Computed values

orthorhombic La3Ge5 (Fdd2) / r²SCAN / bulk modulus 69 GPa
monoclinic SnNiCu2O4 (C2/m) / r²SCAN / mean surface energy of the equilibrium shape 1.03 J/m² / share of the equilibrium shape on its main form of face 49 % / flatness of the equilibrium shape 1.14 / elongation of the equilibrium shape 1.58 / formation energy of a 5 nm particle -1.057 eV per atom
HfSnO4 (Cmmm) / derived from HSE06, and from the study of doping limits (r2SCAN, against HSE06's band edges) / span between the two doping limits 3.93 eV
trigonal Mg3TeSe2 (P-3m1) / r2SCAN+rVV10 / volume 22.1 Å³ per atom
InGaSeS (P-3m1) / HSE / calculated least direct gap 1.70 eV
1:2 ordered perovskite barium magnesium niobate / r2SCAN+rVV10 / bulk modulus 147 GPa
ZnZrN2 (Pna21) / the study of doping limits (r2SCAN+rVV10, against HSE06's band edges) / p-type doping limit above the valence-band top 1.43 eV / n-type doping limit below the conduction-band bottom 1.34 eV
monoclinic ZnCu2SiTe2S2 (C2), face: (3 0 -1) / a search for surface states (r2SCAN) / calculated part of the gap that surface states fill 0.67 eV / calculated reach of filled surface states into the gap 0.02 eV / calculated reach of empty surface states into the gap 0.65 eV
inverse spinel nickel aluminate (Imma), start: r²SCAN / DFT (r2SCAN) / band gap of the r2SCAN run from which G0W0 starts 3.03 eV
rhombohedral SnZrO3 (R-3), wavelength: 266, thickness: 1000, diameter: 30, bias: 2, gap: HSE06, bands: semilocal / a photodiode's simulation (drift-diffusion, with HSE06's gap and AMSET on r2SCAN's bands) / quantum efficiency at 266 nm 100 %
orthorhombic Li2GeTe3 (Cmc21) / HSE / calculated least direct gap 1.83 eV
monoclinic Sn16SbB7F56(20-1) surface (Cm) / r2SCAN+rVV10 / surface energy 0.19 J/m²